At the SevenNet-l3i5 (machine-learned potential) level, ordered Na0.8Li0.2F (R-3m) (uniaxial strain ∥ [0001]: +1%) shows an energy relative to the unstrained cell of 0.271 meV/atom and a uniaxial stress, positive in tension of 0.731 GPa. At the DFT (PBE) level, M'-type yttrium orthotantalate (+1.6% (001) biaxial strain) shows an energy relative to the unstrained cell of 3.902 meV/atom and a mean in-plane stress, positive in tension of 3.227 GPa. According to PET-OMat-S+D3(BJ) (machine-learned potential), ordered InP0.5As0.5 (P3m1) (+1% (0001) biaxial strain) has an energy relative to the unstrained cell of 2.046 meV/atom and a mean in-plane stress, positive in tension of 1.192 GPa. According to PET-MAD-S 1.6 (machine-learned potential), ordered CdS0.6Se0.4 (R3m) (+1% (0001) biaxial strain) has an energy relative to the unstrained cell of 1.526 meV/atom and a mean in-plane stress, positive in tension of 0.893 GPa. At the GFN1-xTB (tight binding) level, In3P2As (I-4m2) (+0.8% (100) biaxial strain) shows an energy relative to the unstrained cell of 1.036 meV/atom and a mean in-plane stress, positive in tension of 0.784 GPa. At the PET-OMAD-S (machine-learned potential) level, NiAs-type MoN (P63/mmc) (+2.25% biaxial strain in the (11-20) plane, other dimensions held) shows an energy relative to the unstrained cell of 24.59 meV/atom and a mean in-plane stress, positive in tension of 17.18 GPa. According to PET-MAD-S 1.6+D3(BJ) (machine-learned potential), Cd3S2Se (P3m1) (-1% (0001) biaxial strain) has an energy relative to the unstrained cell of 1.446 meV/atom and a mean in-plane stress, positive in tension of -0.888 GPa. According to PET-OMat-S (machine-learned potential), FeCoPtNi5 intermetallic (P4/mmm) (+2.4% strain along the [110] axis, no transverse cell relaxation) has an energy relative to the unstrained cell of 6.397 meV/atom and a uniaxial stress, positive in tension of 7.083 GPa. At the Stillinger-Weber (force field) level, CdHgSTe (P3m1) (+2% biaxial strain in the (0001) plane) shows an energy relative to the unstrained cell of 6.670 meV/atom and a mean in-plane stress, positive in tension of 1.835 GPa. At the DFT (PBEsol) level, an atomically thin sheet of ordered InSe0.5S0.5 (both in-plane lattice constants changed by +1.2%) shows an energy relative to the unstrained cell of 1.562 meV/atom and a mean in-plane stress, positive in tension of 0.875 N/m. At the DFT (PBE) level, ordered Hf0.5Zr0.5GeO4 (I-4) (-0.75% (001) biaxial strain) shows an energy relative to the unstrained cell of 1.824 meV/atom and a mean in-plane stress, positive in tension of -3.464 GPa. According to DFT (PBEsol), Sn3PtS8 (R-3m) (+1.6% biaxial strain in the (0001) plane, other dimensions held) has an energy relative to the unstrained cell of 3.254 meV/atom and a mean in-plane stress, positive in tension of 1.488 GPa. At the DFT (r2SCAN) level, HfSnGe4Si2O16 (Cm) (-3% (100) biaxial strain) shows an energy relative to the unstrained cell of 31.98 meV/atom and a mean in-plane stress, positive in tension of -17.38 GPa. According to DFT (PBEsol), the yttrium scandium nitride Y2Sc3N5 (C2/m) (uniaxial strain ∥ [100]: +1.5%) has an energy relative to the unstrained cell of 2.773 meV/atom and a uniaxial stress, positive in tension of 5.050 GPa. At the DFT (PBEsol) level, ordered Sn0.375Ge0.625 (Pm) (under +3% shear between [100] and [010]) shows an energy relative to the unstrained cell of 2.326 meV/atom and a shear stress of 0.988 GPa. According to DFT (PBEsol), ZrHfGeN (R3m) (uniaxial strain ∥ [0001]: -1.5%) (remark: doubtful) has an energy relative to the unstrained cell of 1.345 meV/atom. At the PBEsol+D3(BJ) level, LiH (Fm-3m) (-1.6% uniaxial strain along [111]) shows an energy relative to the unstrained cell of 0.677 meV/atom and a uniaxial stress, positive in tension of -1.794 GPa. At the PET-OMat-S+D3(BJ) (machine-learned potential) level, the scandium gallium nitride Sc5Ga2N7 (R-3m) (+0.5% (0001) biaxial strain) shows an energy relative to the unstrained cell of 0.791 meV/atom and a mean in-plane stress, positive in tension of 2.341 GPa. According to DFT (PBEsol), SrC2N2Se2 (C2/c) (-3.6% uniaxial strain along [001]) has an energy relative to the unstrained cell of 3.425 meV/atom and a uniaxial stress, positive in tension of -1.476 GPa. According to PBE+D4, ordered Tl2CTe0.5Se0.25S0.25 (R3m) ((11-20) plane strained biaxially by +2%, remaining dimensions unchanged) (remark: doubtful: it includes the strain energy of another functional's geometry) has an energy relative to the unstrained cell of -3.720 meV/atom. According to MACE-MPA-0 (machine-learned potential), the chromium manganese vanadium oxide CrMnV2O8 (C2/m) ((001) plane strained biaxially by +1%, remaining dimensions unchanged) has an energy relative to the unstrained cell of 1.783 meV/atom and a mean in-plane stress, positive in tension of 2.239 GPa. According to PET-MAD-S 1.6 (machine-learned potential), δ-AuSn (P6_3/mmc) (-3% (11-20) biaxial strain) has an energy relative to the unstrained cell of 12.98 meV/atom and a mean in-plane stress, positive in tension of -3.209 GPa. At the DFT (PBEsol) level, Mg2LaTe3F (P-6m2) (+1.6% (0001) biaxial strain) shows an energy relative to the unstrained cell of 4.951 meV/atom and a mean in-plane stress, positive in tension of 2.011 GPa. At the DFT (PBE) level, PdSb2 (C2/c) (-3.6% biaxial strain in the (001) plane, other dimensions held) shows an energy relative to the unstrained cell of 34.78 meV/atom and a mean in-plane stress, positive in tension of -6.257 GPa.